Computed values

DyFeB4 (P2/m)
functional: r2SCAN meta-GGA
modulus of elasticity in shear: 194 GPa
modulus of elasticity in tension: 442 GPa

LaCrO4 (I41/amd)
functional: r2SCAN+U
modulus of elasticity in shear: 34 GPa
modulus of elasticity in tension: 94 GPa

Cu₃Co (P6̄m2, #187)
functional: r2SCAN meta-GGA
modulus of elasticity in shear: 60 GPa
modulus of elasticity in tension: 162 GPa

AgCu₃P₈ (P2₁, #4)
functional: r2SCAN meta-GGA
modulus of elasticity in shear: 49 GPa
modulus of elasticity in tension: 124 GPa

BaNaP (P6̄2m, #189)
functional: r2SCAN+rVV10
modulus of elasticity in shear: 25 GPa
modulus of elasticity in tension: 61 GPa

Co₂LiSi (Fm3̄m, #225)
functional: r2SCAN meta-GGA
modulus of elasticity in shear: 136 GPa
modulus of elasticity in tension: 331 GPa

RhTc (Pmma, #51)
functional: r2SCAN meta-GGA
modulus of elasticity in shear: 178 GPa
modulus of elasticity in tension: 449 GPa

Ni₃Zn₂O₈ (P4₃32, #212)
functional: r2SCAN+U
modulus of elasticity in shear: 55 GPa
modulus of elasticity in tension: 149 GPa

HfCu3 (Fm-3m)
functional: r2SCAN meta-GGA
modulus of elasticity in shear: 28 GPa
modulus of elasticity in tension: 80 GPa

TiCo6Ga5 (Cmmm)
functional: r2SCAN meta-GGA
modulus of elasticity in shear: 95 GPa
modulus of elasticity in tension: 243 GPa

Sc2NbVIr4Sb4 (I-4)
functional: r2SCAN meta-GGA
modulus of elasticity in shear: 71 GPa
modulus of elasticity in tension: 186 GPa

Sc₄Ag₃NaS₈ (C2, #5)
functional: r2SCAN meta-GGA
modulus of elasticity in shear: 28 GPa
modulus of elasticity in tension: 74 GPa